Calculated properties

With r²SCAN+U, we obtain for the (001) surface of Co2(SeO3)F2 (Pnma) (ending in Se over 2 O (out of O2F2), 2 F (out of O2F2), O and 4 Co) an E_surf of 0.53 J/m2.
Calculations on Ba₄Fe₃Se₁₀(001) (P2₁/c, #14) (Se-terminated, with Ba beneath) with r²SCAN+rVV10 yield a local magnetic moment of the topmost Fe atoms of 3.53 μB.